First-principles data

We ran r2SCAN meta-GGA on CdMgGe$_{2}$P$_{4}$ (I$\bar{4}$) and found that its mean Bader basin volume V$_{Bader}$ of Mg is 6.8 Å^3, its mean Bader basin volume V$_{Bader}$ of Cd is 21.5 Å^3, its mean Bader basin volume V$_{Bader}$ of Ge is 16.8 Å^3 and its mean Bader basin volume V$_{Bader}$ of P is 29.0 Å^3.
We ran r2SCAN+rVV10 on C$_{17}$H$_{15}$NO$_{2}$S (P$\bar{1}$) and found that its mean Bader basin volume V$_{Bader}$ of C is 10.1 Å^3, its mean Bader basin volume V$_{Bader}$ of H is 6.3 Å^3, its mean Bader basin volume V$_{Bader}$ of O is 15.2 Å^3, its mean Bader basin volume V$_{Bader}$ of N is 13.8 Å^3 and its mean Bader basin volume V$_{Bader}$ of S is 26.1 Å^3.
When Ag$_{2}$SbBr$_{6}$ (Pnnm) is calculated with r2SCAN+rVV10, the mean Bader basin volume V$_{Bader}$ of Ag is 18.9 Å^3, the mean Bader basin volume V$_{Bader}$ of Sb is 19.0 Å^3 and the mean Bader basin volume V$_{Bader}$ of Br is 33.5 Å^3.
When CeCu3Cr4O12 (Im-3) is calculated with r2SCAN+U, the mean Bader basin volume V$_{Bader}$ of Ce is 14.2 Å^3, the mean Bader basin volume V$_{Bader}$ of Cu is 9.2 Å^3, the mean Bader basin volume V$_{Bader}$ of Cr is 7.2 Å^3 and the mean Bader basin volume V$_{Bader}$ of O is 10.3 Å^3.
We ran r2SCAN meta-GGA on Ca2Al2Ge3 (C2/m) and found that its mean Bader basin volume V$_{Bader}$ of Ca is 14.6 Å^3, its mean Bader basin volume V$_{Bader}$ of Al is 9.9 Å^3 and its mean Bader basin volume V$_{Bader}$ of Ge is 36.6 Å^3.
We ran r2SCAN meta-GGA on In$_{6}$Pd$_{2}$Mg (C2/m) and found that its mean Bader basin volume V$_{Bader}$ of Mg is 5.9 Å^3, its mean Bader basin volume V$_{Bader}$ of Pd is 22.8 Å^3 and its mean Bader basin volume V$_{Bader}$ of In is 24.6 Å^3.
When Ga$_{5}$Ba$_{5}$Si (P$\bar{6}$m2) is calculated with r2SCAN meta-GGA, the mean Bader basin volume V$_{Bader}$ of Ba is 30.2 Å^3, the mean Bader basin volume V$_{Bader}$ of Ga is 25.6 Å^3 and the mean Bader basin volume V$_{Bader}$ of Si is 52.7 Å^3.
When Al$_{2}$InRh$_{3}$ (P4/mmm) is calculated with r2SCAN meta-GGA, the mean Bader basin volume V$_{Bader}$ of Rh is 20.2 Å^3, the mean Bader basin volume V$_{Bader}$ of In is 15.2 Å^3 and the mean Bader basin volume V$_{Bader}$ of Al is 5.1 Å^3.
When Au$_{2}$CuGeSe$_{4}$ (I$\bar{4}$) is calculated with r2SCAN meta-GGA, the mean Bader basin volume V$_{Bader}$ of Cu is 14.9 Å^3, the mean Bader basin volume V$_{Bader}$ of Au is 25.9 Å^3, the mean Bader basin volume V$_{Bader}$ of Ge is 17.0 Å^3 and the mean Bader basin volume V$_{Bader}$ of Se is 26.4 Å^3.
We ran r2SCAN meta-GGA on SrAg4Al4 (I4/m) and found that its mean Bader basin volume V$_{Bader}$ of Sr is 22.9 Å^3, its mean Bader basin volume V$_{Bader}$ of Ag is 29.6 Å^3 and its mean Bader basin volume V$_{Bader}$ of Al is 11.8 Å^3.
When InZn$_{2}$Rh (I4/mmm) is calculated with r2SCAN meta-GGA, the mean Bader basin volume V$_{Bader}$ of Rh is 18.7 Å^3, the mean Bader basin volume V$_{Bader}$ of Zn is 13.5 Å^3 and the mean Bader basin volume V$_{Bader}$ of In is 15.9 Å^3.
When PbNiGdLi (F$\bar{4}$3m) is calculated with r2SCAN meta-GGA, the mean Bader basin volume V$_{Bader}$ of Li is 3.5 Å^3, the mean Bader basin volume V$_{Bader}$ of Gd is 18.9 Å^3, the mean Bader basin volume V$_{Bader}$ of Ni is 19.2 Å^3 and the mean Bader basin volume V$_{Bader}$ of Pb is 31.6 Å^3.
When ZnScSi (Pnma) is calculated with r2SCAN meta-GGA, the mean Bader basin volume V$_{Bader}$ of Sc is 11.6 Å^3, the mean Bader basin volume V$_{Bader}$ of Zn is 15.7 Å^3 and the mean Bader basin volume V$_{Bader}$ of Si is 22.2 Å^3.
We ran r2SCAN+rVV10 on SbI2Br3Cl6 (C2/m) and found that its mean Bader basin volume V$_{Bader}$ of Sb is 12.2 Å^3, its mean Bader basin volume V$_{Bader}$ of I is 33.4 Å^3, its mean Bader basin volume V$_{Bader}$ of Br is 35.0 Å^3 and its mean Bader basin volume V$_{Bader}$ of Cl is 32.3 Å^3.
We ran r2SCAN meta-GGA on Au$_{3}$PtPd$_{8}$ (P$\bar{1}$) and found that its mean Bader basin volume V$_{Bader}$ of Pd is 14.9 Å^3, its mean Bader basin volume V$_{Bader}$ of Pt is 17.0 Å^3 and its mean Bader basin volume V$_{Bader}$ of Au is 17.0 Å^3.
When Sn$_{2}$IrHf$_{6}$ (P$\bar{6}$2m) is calculated with r2SCAN meta-GGA, the mean Bader basin volume V$_{Bader}$ of Hf is 17.7 Å^3, the mean Bader basin volume V$_{Bader}$ of Ir is 27.2 Å^3 and the mean Bader basin volume V$_{Bader}$ of Sn is 28.7 Å^3.
We ran r2SCAN meta-GGA on TiRuPt (Amm2) and found that its mean Bader basin volume V$_{Bader}$ of Ti is 9.1 Å^3, its mean Bader basin volume V$_{Bader}$ of Ru is 16.2 Å^3 and its mean Bader basin volume V$_{Bader}$ of Pt is 18.6 Å^3.
We ran r2SCAN meta-GGA on Ce$_{2}$AsON (P3m1) and found that its mean Bader basin volume V$_{Bader}$ of Ce is 17.7 Å^3, its mean Bader basin volume V$_{Bader}$ of As is 28.9 Å^3, its mean Bader basin volume V$_{Bader}$ of O is 12.9 Å^3 and its mean Bader basin volume V$_{Bader}$ of N is 15.2 Å^3.
When NiAgCs$_{2}$Cl$_{6}$ (I4/mmm) is calculated with r2SCAN+U+rVV10, the mean Bader basin volume V$_{Bader}$ of Cs is 33.7 Å^3, the mean Bader basin volume V$_{Bader}$ of Ag is 16.8 Å^3, the mean Bader basin volume V$_{Bader}$ of Ni is 10.2 Å^3 and the mean Bader basin volume V$_{Bader}$ of Cl is 26.9 Å^3.
We ran r2SCAN meta-GGA on RhAg$_{3}$F$_{6}$ (C2/m) and found that its mean Bader basin volume V$_{Bader}$ of Ag is 18.0 Å^3, its mean Bader basin volume V$_{Bader}$ of Rh is 11.7 Å^3 and its mean Bader basin volume V$_{Bader}$ of F is 12.0 Å^3.
We ran r2SCAN meta-GGA on Sn$_{3}$AuIr$_{4}$La$_{2}$ (P$\bar{4}$m2) and found that its mean Bader basin volume V$_{Bader}$ of La is 21.7 Å^3, its mean Bader basin volume V$_{Bader}$ of Ir is 24.0 Å^3, its mean Bader basin volume V$_{Bader}$ of Au is 21.3 Å^3 and its mean Bader basin volume V$_{Bader}$ of Sn is 18.4 Å^3.
We ran r2SCAN meta-GGA on L12 NbZn3 (Pm-3m) and found that its mean Bader basin volume V$_{Bader}$ of Nb is 15.5 Å^3 and its mean Bader basin volume V$_{Bader}$ of Zn is 14.6 Å^3.
When C15 Fe$_{2}$Gd is calculated with r2SCAN meta-GGA, the mean Bader basin volume V$_{Bader}$ of Gd is 17.4 Å^3 and the mean Bader basin volume V$_{Bader}$ of Fe is 16.5 Å^3.
When Bi$_{2}$Ba$_{5}$AsO (Cmc2$_{1}$) is calculated with r2SCAN+rVV10, the mean Bader basin volume V$_{Bader}$ of Ba is 32.6 Å^3, the mean Bader basin volume V$_{Bader}$ of Bi is 62.4 Å^3, the mean Bader basin volume V$_{Bader}$ of As is 47.8 Å^3 and the mean Bader basin volume V$_{Bader}$ of O is 19.7 Å^3.